{"formula": "GeSb2Se2Te2", "sg": "R-3m, #166", "xc": "PBEsol", "volume [Å³ per atom]": 26.3}
{"formula": "ordered InP0.5As0.5", "sg": "P-4m2, #115", "case": "arsenic-site silicon, 1 out of 8", "xc": "r2SCAN", "remark": "doubtful", "substitution energy [eV]": 1.84}
{"formula": "ZrSe2", "sg": "P21/c, #14", "xc": "PBEsol", "calculated band gap [eV]": 0.16, "expt.": "ZrSe2 (1T, P-3m1): band gap = 1.1 eV"}
{"formula": "karrooite (MgTi2O5)", "case": "(0 0 1) face, film 15.2 angstroms in thickness", "xc": "PBE", "electron affinity [eV]": 3.92}
{"formula": "alpha-quartz GeO2", "sg": "P3221", "xc": "HSE06", "calculated band gap [eV]": 5.35, "expt.": "band gap = 6.6 eV (hexagonal, quartz type)"}
{"formula": "ordered Sn0.25Si0.25Ge0.5", "sg": "P3m1, #156", "case": "(11-20) face, d_slab = 8.2 Å, hydrogen termination", "xc": "LDA", "surface energy relative to the bulk and H2 molecules [J/m²]": 0.247}
{"formula": "ordered GaP0.5As0.5", "sg": "Pmc21, #26", "case": "(1 1 0) face, film 10.3 angstroms in thickness", "xc": "PBE", "ionization potential [eV]": 5.07}
{"formula": "WSeS", "sg": "C2/m", "case": "neutral Se interstitial, 24-atom cell", "xc": "PBE+D3(BJ)", "largest shift of a host atom [Å]": 2.956}
{"formula": "SrCaNbTiO6", "sg": "Pmmm", "xc": "LDA", "remark": "doubtful: it includes the strain energy of another functional's geometry", "energy of formation [eV per atom]": -3.37}
{"formula": "Nb2SC MAX phase", "case": "neutral carbon-site vacancy, 32-atom supercell, referenced to the pure elements", "xc": "PW91", "remark": "doubtful: it includes the strain energy of another functional's geometry", "defect formation energy [eV]": 0.95}
{"formula": "delta-Al3Ni2", "case": "neutral nickel-on-aluminum antisite (6-fold site), 30 atoms/cell", "xc": "PBE", "density of states within about 0.4 eV of the Fermi level [states/eV per atom]": 0.413}
{"formula": "NiNbO4", "sg": "P2/c, #13", "xc": "r2SCAN+rVV10", "net moment [μB per atom]": 0.17}
{"formula": "Sn", "sg": "Fm-3m", "case": "(111) surface, 8.4 Å film", "xc": "PBEsol", "surface energy [J/m²]": 0.41, "expt.": "Sn (phase not stated): mean surface energy = 0.68 J/m² (at melting point)"}
{"formula": "ordered Sn0.5Si0.5O2", "sg": "Pc, #7", "xc": "MACE-MPA-0+D3(BJ) (machine-learned potential)", "remark": "without LO-TO splitting", "top optical phonon [cm⁻¹]": 978}
{"formula": "VMoC2", "sg": "R-3m, #166", "case": "(10-10) face, film 4.3 angstroms in thickness", "xc": "vdW-DF-cx", "calculated band gap [eV]": 0.00}
{"formula": "rock-salt InN", "case": "(1 1 0) face, film 6.6 angstroms in thickness", "xc": "PBE", "surface energy [J/m²]": 1.32}